First-principles data

Formula; Case; Method; Remark; Areal density of Al(film)–C(electrode) contacts [per nm²]; Minimum Al(film)–C(electrode) interatomic distance d_min [angstrom]; Average contact length d_avg from aluminum in the film to carbon in the electrode [angstrom]; Areal density of Y(film)–C(electrode) contacts [per nm²]; Minimum Y(film)–C(electrode) interatomic distance d_min [angstrom]; Average contact length d_avg from yttrium in the film to carbon in the electrode [angstrom]
a shorted capacitor of wurtzite Al0.75Y0.25N (0001) between C-ended TaC(111) electrodes; 8 cation planes thick, ordered alloy with zigzag chains of the rarer cation, rock-salt TaC strained to fit the film, abrupt single-domain model, at the interface that the polarization points toward; r²SCAN+rVV10; "not checked against measurements; the electrode is strained by up to 6.2%"; 8.1; 2.04; 2.05; 2.7; 2.32; 2.32